Simulation summary

compound & symmetry & case & method & remark & result \\
\hline
orthorhombic O$_{5}$Ta$_{2}$ & Cmmm, orthorhombic & titanium incorporated on the tantalum sublattice (TiTa), 1 in 8 & PBE & doubtful: the moment doesn't fit the electron count, so bands are partly filled on this k-mesh & total spin magnetic moment of the cell 0.508 μ_B; maximum atom-resolved spin moment 0.061 μ_B \\
cubic perovskite O$_{3}$SrTi & - & vanadium incorporated on the titanium sublattice, 25% V & TPSS & - & total spin magnetic moment of the cell 1 μ_B; maximum atom-resolved spin moment 0.697 μ_B \\
tetragonal Al$_{2}$AsP & P$\bar{4}$m2, tetragonal & neutral arsenic vacancy (VAs), 32-atom cell & rSCAN & - & total spin magnetic moment of the cell 1 μ_B; maximum atom-resolved spin moment 0.048 μ_B \\
alpha-NaS & P-62m & Br substituting for S (site 2 of 2), 5.56% Br & r2SCAN & doubtful & total spin magnetic moment of the cell 0.037 μ_B; maximum atom-resolved spin moment 0.005 μ_B \\
hexagonal-diamond Ge & P6$_{3}$/mmc, hexagonal & neutral germanium interstitial ($\mathrm{Ge_{i}}$), 48-atom cell & PBEsol & doubtful & total spin magnetic moment of the cell 0.470 μ_B; maximum atom-resolved spin moment 0.074 μ_B \\
hexagonal CSn & P6$_{3}$mc, hexagonal & iron incorporated on the tin sublattice (FeSn) (site 2 of 2), 1 in 16 & r2SCAN & doubtful & total spin magnetic moment of the cell 4 μ_B \\
wurtzite CSi & - & nitrogen incorporated on the carbon sublattice (NC), 1 in 24 & r2SCAN & doubtful & total spin magnetic moment of the cell 0.397 μ_B; maximum atom-resolved spin moment 0.004 μ_B \\
Br$_{2}$MoO$_{2}$ & - & chlorine incorporated on the oxygen sublattice (ClO) (site 2 of 2) in a sheet, 12.5% Cl & PBE & doubtful: the moment doesn't fit the electron count, so bands are partly filled on this k-mesh & total spin magnetic moment of the cell 0.778 μ_B; maximum atom-resolved spin moment 0.314 μ_B \\
tetragonal Br$_{4}$K$_{2}$Pd & P4/mmm, tetragonal & copper incorporated on the palladium sublattice (CuPd), 25% Cu & PBEsol & - & total spin magnetic moment of the cell 1 μ_B; maximum atom-resolved spin moment 0.421 μ_B \\
trigonal CdMgSSe & P3m1, trigonal & neutral magnesium vacancy (VMg), 36-atom cell & HSE03 & doubtful & total spin magnetic moment of the cell 2 μ_B \\
hexagonal MoSe$_{4}$W & P$\bar{6}$m2, hexagonal & antimony incorporated on the tungsten sublattice (SbW), 1 in 4 & rev-vdW-DF2 & - & total spin magnetic moment of the cell 0.997 μ_B; maximum atom-resolved spin moment 0.197 μ_B \\
monoclinic As$_{2}$In$_{5}$NP$_{2}$ & Cm, monoclinic & neutral indium-on-arsenic antisite (InAs) (site 2 of 2), 30-atom cell & PBEsol & doubtful & total spin magnetic moment of the cell 0.444 μ_B; maximum atom-resolved spin moment 0.041 μ_B \\